r2SCAN gives post-aragonite CaCO₃ (at 6 GPa) a hole mass (harmonic mean over directions) of 1.363 m_e.
RPA@r2SCAN predicts that VRe [Imma, orthorhombic] has a formation energy of -0.34 eV per atom.
r2SCAN predicts that SrW2Se6 [C2/m] has a mean distance from the Se site to its 2 nearest neighbours of 2.534 Å.
r2SCAN gives Sr4CdS5 [I4/mmm] a volume of 26.3 Å³ per atom.
r2SCAN gives BiGaO2S [P4mm] a volume of 16.2 Å³ per atom.
r2SCAN gives MoCr₈ [I4/mmm, tetragonal] a formation energy of 0.29 eV per atom.
MACE-MPA-0 (machine-learned potential) predicts that NbPt [P2/m, monoclinic] has a lowest optical phonon at the zone centre (negative if imaginary) of 76.15 cm⁻¹.
SevenNet-l3i5+D3(BJ) (machine-learned potential) gives In₂CF₂ [R3̄m, rhombohedral] (remark: without LO-TO splitting) a highest zone-center phonon of 373 cm⁻¹.
TASK predicts that BaSrCl₄ [P4/mmm, tetragonal] (+2.4% biaxial strain in the (110) plane, other dimensions held) has a hole mass (harmonic mean over directions) of 1.292 m_e.
CHGNet 0.3.0 (machine-learned potential) gives Ti₃WRu₃Co [P4mm, tetragonal] a shear modulus (Hill average) of 22.48 GPa, a Young's modulus (Hill average) of 65.05 GPa, an elastic constant C11 of 230.5 GPa, an elastic constant C12 of 197.8 GPa, an elastic constant C13 of 185.4 GPa and an elastic constant C33 of 232.0 GPa.
HISS predicts that Fe₇Ir₃PdNi₃ [P4mm, tetragonal] has a density of states within about 0.4 eV of the Fermi level of 0.358 states/eV per atom and a spin polarisation near the Fermi level of -25.10 %.
GW (G₀W₀@HSE06) gives ZrSeTe [I212121] (+1% uniaxial strain along [010], other dimensions held) a calculated band gap of 2.30 eV.